Computed values

Q: What does optB88-vdW//rev-vdW-DF2 give for the reaction Al(Me-amd)(CH3)2* → Al(CH3)2* + Me-amd* on Al-terminated Ni2Al3(10-11) (Me-amd: N,N'-dimethylacetamidinate) (remark: the same calculation in rev-vdW-DF2 missed its lab check)?
A: The activation barrier from the adsorbed reactant is 0.62 eV and the energy of the transition state relative to the gas-phase reactant is -1.80 eV.

Q: What does r2SCAN+rVV10//rev-vdW-DF2 give for CH3CH(CH3)NCCH3(ads) → CH3CH(CH2)NCCH3(ads) + H(ads) on CoSi2(110) with mixed Co/Si termination (remark: the same calculation in rev-vdW-DF2 missed its lab check)?
A: The activation barrier from the adsorbed reactant is 0.82 eV.

Task: estimate the harmonic transition-state theory on r2SCAN+rVV10//rev-vdW-DF2 result for the reaction C2H5* → C2H4* + H* on Si/Ti-terminated C54-TiSi2(131) (axes a < b < c) (remark: the same calculation in rev-vdW-DF2 missed its lab check on barriers).
Answer: log10 of the forward rate constant in s⁻¹ (200 °C) 6.7, log10 of the forward rate constant in s⁻¹ (300 °C) 7.9, log10 of the forward rate constant in s⁻¹ (400 °C) 8.8 and log10 of the backward rate constant in s⁻¹ (300 °C, per site at unit coverages) 9.0

Q: What does r2SCAN-D4/SMD//B3LYP-D4 give for Si–O bond cleavage in SiF3-OSiH3 (a cluster model of SiO2) by HF in aqueous solution (6 extra explicit H2O, [etchant] = 1 M, associative pathway) (remark: this method missed its lab check)?
A: The Gibbs energy of the reactant complex relative to the separated reactants (25 °C) is 26.3 kJ/mol, the Gibbs energy of the first intermediate relative to the separated reactants (adduct, 25 °C) is -15.4 kJ/mol, the Gibbs energy of the second transition state relative to the separated reactants (Si-O forms, 25 °C) is 9.8 kJ/mol, the Gibbs energy of the second intermediate relative to the separated reactants (adduct, 25 °C) is -6.9 kJ/mol, the Gibbs energy of the third intermediate relative to the separated reactants (adduct, 25 °C) is -11.8 kJ/mol and the Gibbs energy of the fourth transition state relative to the separated reactants (Si-O breaks and H transfer, 25 °C) is 9.1 kJ/mol.

Task: estimate the r2SCAN result for Cu3Sn (#59) (Strukturbericht D0_a, b < c < a setting, shearing along [100] on (010), other stresses held at zero).
Answer: volume change (at 19.2% shear strain) 1.1 % and volume change (at 21% shear strain) 1.4 %

Task: estimate the r2SCAN with half a core hole result for an O atom (neighbours Ga at 1.86 Å (which has 4 O), In at 2.16 Å (6 O), In at 2.16 Å (6 O)) in amorphous In-Ga oxide (In:Ga = 2:1) (defect-free, quenched sample 1, rearranged to a lower form, 1 eV broadening, energy scale calibrated to ZnO's measured peak) (remark: not checked against measurements; a learned potential made the glass).
Answer: peak cross-section of the O K-edge absorption (1st of 5 peaks) 1.13 Mb, peak cross-section of the O K-edge absorption (2nd of 5 peaks) 0.74 Mb, peak cross-section of the O K-edge absorption (3rd of 5 peaks) 0.97 Mb, peak cross-section of the O K-edge absorption (4th of 5 peaks) 0.61 Mb and peak cross-section of the O K-edge absorption (5th of 5 peaks) 0.59 Mb

Q: What does r2SCAN give for the nitrogen interstitial in sphalerite (zinc sulfide) (in the most stable geometry along its diffusion pathway) (remark: a rival form or path lies close; not checked against measurements)?
A: The relaxation volume (charge -1, Fermi level at the valence band top) is 11.3 Å³ and the relaxation volume (charge -1, Fermi level at the conduction band bottom) is 1.9 Å³.

Task: estimate the r2SCAN with semicore states result for an In atom (bonded to 6 O at 2.09 to 2.49 Å) in amorphous In-Ga-Zn oxide (In:Ga:Zn = 2:3:1) (defect-free, quenched sample 7) (remark: such values missed their lab check, which had only other elements; a learned potential made the glass).
Answer: quadrupole coupling C_Q of ¹¹⁵In 264 MHz

Q: What does HSE06 give for substitutional calcium on the yttrium site next to substitutional silicon on the yttrium site in cubic yttrium oxide (#206) (charge -1, spin 1/2, on the Y site with 6 O at a mean 2.28 Å and the Y site with 6 O at a mean 2.28 Å, about C1 symmetry, nucleus: O with 4 Y at 2.21 to 2.30 Å, 4.18 Å from the atom with the most spin) (remark: this charge is never the stable one)?
A: The isotropic ¹⁷O hyperfine coupling a is -14.2 MHz, the axial ¹⁷O hyperfine coupling b (A∥ = a + 2b) is -2.67 MHz, the net spin on the atom (in its Voronoi cell) is 0.060 electrons, the net s spin on the atom (in its PAW sphere) is 0.002 electrons and the net p spin on the atom (in its PAW sphere) is 0.010 electrons.

Task: estimate the PBEsol ΔSCF on HSE06 geometries result for an O atom (bonded to 1 H at 0.97 Å, 1 Ga at 1.98 Å, 1 Zn at 2.22 Å and 1 In at 2.24 Å; bonded to the added H; 3.1 Å into the amorphous InGaZnO4 from the interface) at Mg on Ga's site with added H (charge 0; 3.3 Å into the amorphous InGaZnO4 from the interface) in a stack of amorphous SiO2 on amorphous InGaZnO4 (model 2) (remark: atoms' shifts narrowly missed their lab check; one small model of the interface).
Answer: core-level O 1s binding-energy shift (relative to the same atom without the defect) 1.90 eV, initial-state part of the O 1s shift (relative to the same atom without the defect) 1.35 eV and final-state (screening) part of the O 1s shift (relative to the same atom without the defect) 0.55 eV

Task: estimate the HSE06 result for an O vacancy with added H near the SiO2/Si(001) interface (model 3) (Si side of interface 1, d = 0.3 Å) (remark: one site in one model; this method missed its lab check).
Answer: transition level above valence band of Si (+1/-1) 0.77 eV

Q: What does ωB97M(2) with measured sublimation enthalpies give for the reaction Rh(acac)(cod)(g) + BH3(g) → Rh(s) + BH2OC(CH3)(CHC(CH3)(O))(g) + 19/20 CHCCHCHCCH(g) + 23/10 CH4(g) (acac: acetylacetonate, cod: 1,5-cyclooctadiene) (remark: the same calculation in ωB97M-V missed its lab check)?
A: The reaction enthalpy at 298 K is 0.78 eV.